First-principles data

LiCdInSe3 (No. 8) was studied in r²SCAN+D4, where its electron effective mass equals 0.18 mₑ. Within r²SCAN, BeAg2TiO4 (No. 121) is found to have an electron effective mass of 0.51 mₑ. Within GGA-PBEsol, Mg4HgO5 (I4/m) is found to have an electron effective mass of 0.28 mₑ. Within r²SCAN, SbPO4 (antimony(III) phosphate) (No. 63) is found to have an electron effective mass of 0.95 mₑ. Rb5NaSOTe (No. 99) was studied in GGA-PBEsol, where its electron effective mass equals 0.36 mₑ. Ti3Pt3Ge2Si (No. 119) was studied in TASK (remark: doubtful), where its electron effective mass equals 0.58 mₑ. Within SOGGA, ZnSiN2 (I-42d) is found to have an electron effective mass of 0.37 mₑ. Pb2CrSbO6 (No. 12) was studied in HISS (remark: doubtful), where its electron effective mass equals 0.51 mₑ. Within DFT-LDA, Mg2CuInS4 (No. 121) is found to have an electron effective mass of 0.18 mₑ. Cd3SnSe4 (No. 121) was studied in GGA-PBEsol, where its electron effective mass equals 0.30 mₑ. Within mTASK, Hf2ZrPtS8 (No. 12) (remark: doubtful) is found to have an electron effective mass of 0.51 mₑ. Ag2MgGeTe4 (No. 82) was studied in HSE, where its electron effective mass equals 0.13 mₑ. Within AM05, MgY2GeO6 (R-3) is found to have an electron effective mass of 0.54 mₑ. Ca4H3F5 (No. 215) was studied in r²SCAN (remark: doubtful), where its electron effective mass equals 4.19 mₑ. Within r²SCAN+D3(BJ), Ba2SCl2 (No. 164) is found to have an electron effective mass of 0.65 mₑ. Ba3Ca4O7 (No. 71) was studied in HSE (remark: doubtful), where its electron effective mass equals 0.69 mₑ. Within r²SCAN, AlWN3 (No. 40) is found to have an electron effective mass of 0.92 mₑ. Within optB86b-vdW, Ca3SeSiC2 (Cmmm) is found to have an electron effective mass of 0.28 mₑ. CsRb3AuICl2 (No. 6) was studied in TM (remark: doubtful), where its electron effective mass equals 0.76 mₑ. LiZn2ScO4 (I-42m) was studied in GGA-PBEsol, where its electron effective mass equals 0.40 mₑ. Within DFT-LDA, KSrTlCl6 (No. 149) is found to have an electron effective mass of 0.79 mₑ. Within r²SCAN+D3(BJ), GaPOSeS2 (P1) is found to have an electron effective mass of 0.83 mₑ. Within GLLB-SC, Be2SSe (I-42d) (remark: doubtful) is found to have an electron effective mass of 0.37 mₑ. Within r²SCAN, K2Rb2SeTe (No. 160) is found to have an electron effective mass of 0.33 mₑ. Within GGA-PBEsol, Li2InAlS2Se2 (No. 5) is found to have an electron effective mass of 0.29 mₑ. Within r²SCAN, BeZnTe2 (No. 8) (remark: doubtful) is found to have an electron effective mass of 0.41 mₑ. Pb2CdSn3S6 (C2/m) was studied in HSE, where its electron effective mass equals 0.20 mₑ. RbAcS2 (No. 194) was studied in HSE, where its electron effective mass equals 0.63 mₑ. In2Al3As3P2 (No. 44) was studied in r²SCAN, where its electron effective mass equals 0.22 mₑ. Within GGA-PBEsol, HgAl2Se2 (R-3m) (remark: doubtful: it relaxed to a cell whose proportions differ from the given one's by over 8%) is found to have an electron effective mass of 0.27 mₑ. Within r²SCAN, Sb3AlNAs3 (No. 8) (remark: doubtful: it relaxed to a cell whose proportions differ from the given one's by over 8%) is found to have an electron effective mass of 0.31 mₑ. Within GGA-PBEsol, InGa5P3As3 (No. 156) (remark: doubtful: the gap is so narrow that the bands may be inverted) is found to have an electron effective mass of 0.09 mₑ.